Calculated properties

collision-limit rate theory on ωB97M-V//ωB97X-D3(BJ) run on reaction of ZrH3Cl with H2 to form ZrH4 and HCl in the gas phase (remark: this method missed its lab check on rates; no saddle was found, and the real rate may be far lower) finished: log₁₀ of the upper-bound fraction of reactive collisions at 100 °C (infinite-pressure limit) = -29.4, log₁₀ of the upper-bound fraction of reactive collisions at 200 °C (infinite-pressure limit) = -23.3, log₁₀ of the upper-bound fraction of reactive collisions at 300 °C (infinite-pressure limit) = -19.3, log₁₀ of the upper-bound fraction of reactive collisions at 400 °C (infinite-pressure limit) = -16.5
collision-limit rate theory on ωB97M-V//ωB97X-D3(BJ) run on reaction of CuI with H2O2 to form Cu(OOH) and HI in the gas phase (remark: this method missed its lab check on rates; no saddle was found, and the real rate may be far lower) finished: log₁₀ of the upper-bound fraction of reactive collisions at 100 °C (infinite-pressure limit) = -21.8, log₁₀ of the upper-bound fraction of reactive collisions at 200 °C (infinite-pressure limit) = -17.1, log₁₀ of the upper-bound fraction of reactive collisions at 300 °C (infinite-pressure limit) = -14.0, log₁₀ of the upper-bound fraction of reactive collisions at 400 °C (infinite-pressure limit) = -11.9
collision-limit rate theory on ωB97M-V//ωB97X-D3(BJ) run on reaction of GaF3 with H2O2 to form Ga(OOH)F2 and HF in the gas phase (remark: this method missed its lab check on rates; no saddle was found, and the real rate may be far lower) finished: log₁₀ of the upper-bound fraction of reactive collisions at 100 °C (infinite-pressure limit) = -3.8, log₁₀ of the upper-bound fraction of reactive collisions at 200 °C (infinite-pressure limit) = -3.1, log₁₀ of the upper-bound fraction of reactive collisions at 300 °C (infinite-pressure limit) = -2.6, log₁₀ of the upper-bound fraction of reactive collisions at 400 °C (infinite-pressure limit) = -2.2
ωB97M-V//ωB97X-D3(BJ) run on ligand redistribution AlH(CH3)Cl(g) + AlH3(g) → AlH2Cl(g) + AlH2(CH3)(g) (remark: not checked against measurements; no saddle was found, and the real rate may be far lower; the pair may be trapped as a complex) finished: log₁₀ of the upper-bound fraction of reactive collisions at 100 °C (infinite-pressure limit) = -0.5, log₁₀ of the upper-bound fraction of reactive collisions at 200 °C (infinite-pressure limit) = -0.4, log₁₀ of the upper-bound fraction of reactive collisions at 300 °C (infinite-pressure limit) = -0.3, log₁₀ of the upper-bound fraction of reactive collisions at 400 °C (infinite-pressure limit) = -0.3
collision-limit rate theory on ωB97M-V//ωB97X-D3(BJ) run on ligand redistribution WOF4(g) + AlI3(g) → WOF3I(g) + AlFI2(g) (remark: not checked against measurements; no saddle was found, and the real rate may be far lower) finished: log₁₀ of the upper-bound fraction of reactive collisions at 100 °C (infinite-pressure limit) = -0.2, log₁₀ of the upper-bound fraction of reactive collisions at 200 °C (infinite-pressure limit) = -0.1, log₁₀ of the upper-bound fraction of reactive collisions at 300 °C (infinite-pressure limit) = -0.1, log₁₀ of the upper-bound fraction of reactive collisions at 400 °C (infinite-pressure limit) = -0.1
collision-limit rate theory on ωB97M-V//ωB97X-D3(BJ) run on the gas-phase protolysis Zr(NH2)F3 + NH3 → Zr(NH2)2F2 + HF (remark: this method missed its lab check on rates; no saddle was found, and the real rate may be far lower) finished: log₁₀ of the upper-bound fraction of reactive collisions at 100 °C (infinite-pressure limit) = -16.1, log₁₀ of the upper-bound fraction of reactive collisions at 200 °C (infinite-pressure limit) = -12.7, log₁₀ of the upper-bound fraction of reactive collisions at 300 °C (infinite-pressure limit) = -10.5, log₁₀ of the upper-bound fraction of reactive collisions at 400 °C (infinite-pressure limit) = -8.9